Simulation summary

We ran G0W0 with spin-orbit coupling on NbSe2S2 (C2/m) and found that its theoretical energy band gap is 1.60 eV. We ran the study of a defect (r2SCAN, along one configuration coordinate) on lithium replacing magnesium (Li_Mg) in trimagnesium dinitride (Mg3N2) (Ia-3) and found that its total Huang-Rhys (HR) factor of the defect centre is 6.6 and its width of the acceptor-related luminescence band at room temperature is 0.43 eV. We ran HSE06 on V3Ni9Cu2 (Cmmm) and found that its theoretical energy band gap is 0.00 eV. We ran r2SCAN, without spin-orbit coupling, at 300 K on Cs3K(TeO3)2 (P321) and found that its electron effective mass for density of states calculations is 2.84 m_0 and its m*_DOS,h is 6.21 m_0. We ran the study of adsorption in HSE06+D4 (starting from r2SCAN's structures) on a B2 IrAl(1 1 0) slab and found that its hydrogen adsorption energy E_ads at the HSE06-D4 level is -0.86 eV, its adsorption energy E_ads of CO calculated using HSE06 with the D4 dispersion correction is -2.39 eV and its HSE06-D4 adsorption energy of H relative to that of CO is 1.53 eV. We ran r2SCAN on Li2MgO2 (P-3m1) and found that its bulk modulus B_0 is 117 GPa. We ran r2SCAN+rVV10 on NiNb3F18 (R32) and found that its shear modulus G is 18 GPa and its Young's modulus of elasticity is 45 GPa. When LiAgF6 (R-3) is calculated with HSE06, the theoretical smallest direct band-gap energy E_g,dir is 3.37 eV and the theoretical band gap with SOC is 3.36 eV. We ran r2SCAN+rVV10 on CoPS (P213) and found that its formation energy from the elements is -0.63 eV/atom. We ran r2SCAN on a K10NaLa9H2O18(2 0 -1) slab (C2/m) (remark: may be polar) and found that its E_surf is 0.55 J/m^2. In the lab, Sb2O5 (phase not stated) shows a band gap of 3.0 eV (anodic passive film on the metal). We ran HSE06 on antimonic oxide (Sb2O5) (P21) and found that its theoretical energy band gap is 2.94 eV. We ran HSE06 on HgBe3I6 (R-3) and found that its theoretical energy band gap is 3.41 eV.